| compound | symmetry | system | measured | functional | remark | result |
|---|---|---|---|---|---|---|
| 4H-SiC | P63mc | - | SiC (3C, F-43m): smallest direct gap = 6.0 eV (298 K) | HSE06@PBE | - | theoretical smallest direct gap 4.421 eV |
| Ge<sub>3</sub>HfO<sub>8</sub> | Immm | +1.5% [010] uniaxial strain, lateral dimensions fixed | - | PBEsol | doubtful | theoretical band gap 1.5 eV |